DFT results

additional cobalt atom in the amorphous Ta$_3$N$_5$ matrix, q = +3, average of the lowest-energy sites of the cells / r²SCAN (remark: this method missed its lab check; a learned potential made the glass) / distance from Co to its nearest neighbor: 1.92 Å